Calculated properties

| Crystal | Symmetry | System | Theory | Remark | Result |
|---|---|---|---|---|---|
| hydroxylated rutile SnO2(110) with 4.7 terminal OH and 4.7 bridging OH per nm² | - | reaction O-H* + HfCl4 → O-HfCl3* + HCl (first ligand exchange), in-plane supercell area 1.29 nm² | rev-vdW-DF2//r²SCAN+rVV10 | not checked against measurements; sensitive to the slab's thickness | reaction energy (from the separated reactants to the separated products) -0.49 eV; reaction energy (from the separated reactants to the adsorbed products, before desorption) -0.86 eV; desorption energy of the gaseous product 0.37 eV |
| the gas-phase dissociative ionization e⁻ + Hf(NMe2)(OH) → Hf(NMe2) + OH⁺ + 2 e⁻ | - | - | CCSD(T)//ωB97X-D3(BJ) | not checked against measurements | thermochemical threshold energy at 0 K 18.63 eV |
| ZrBeSi | P63/mmc | r2SCAN structure | PBEsol + Boltzmann transport with a constant relaxation time | the same calculation in r2SCAN missed its lab check on Hall coefficients for a constant mean free path | ordinary weak-field Hall coefficient at 295 K (negative if electron-like) (field along a) -18.1 ×10⁻¹⁰ m³/C; ordinary weak-field Hall coefficient at 295 K (negative if electron-like) (field along c) -40.5 ×10⁻¹⁰ m³/C; ordinary weak-field Hall coefficient at 295 K (negative if electron-like) (averaged over directions) -25.6 ×10⁻¹⁰ m³/C |
| amorphous SiO2 surface with an OH density of 4.1 nm⁻² | - | reaction [C4H11O2Si]* + Ru(tmm)(CO)3 → [C4H11O2Si]Ru(tmm)(CO)2* + CO (Ru(tmm)(CO)3 = tricarbonyl(trimethylenemethane)ruthenium) at a full inhibitor layer of butyltrihydroxysilane (bound by Si(nBu)(OH)3 + H* → SiC4H11O2* + H2O; 2.8 per nm²), 1.45 nm² slab cell, gas phase at 10 Pa | transition-state theory on ωB97M-V//r²SCAN+rVV10 | not checked against measurements; an unconfirmed saddle; one patch of a glass that a learned potential made; the separated products may be too high; the slab has a lower form; with estimated vibrations | log10 of the net rate per site in s⁻¹, ignoring competing reactions (150 °C) -12.0; log10 of the net rate per site in s⁻¹, ignoring competing reactions (250 °C) -10.1; log10 of the net rate per site in s⁻¹, ignoring competing reactions (350 °C) -8.7 |